DFT results

optB88-vdW//rev-vdW-DF2 predicts that Ru(cymene)(tmm) adsorbed on Ru(0001) precovered with 5.0 O per nm² (1.59 nm² cell, cymene: p-cymene, tmm: trimethylenemethane) (remark: the same calculation in rev-vdW-DF2 missed its lab check on clean surfaces) has an adsorption energy (negative if bound) of -1.64 eV and a change in adsorption energy from the clean surface (positive if weaker) of 0.10 eV.
RPBE//rev-vdW-DF2 gives H2 on Mo(110) with 12.5 preadsorbed NH per nm² (1.12 nm² surface supercell) (remark: the same calculation in rev-vdW-DF2 missed its lab check on clean surfaces) an adsorption energy (negative if bound) of 0.01 eV.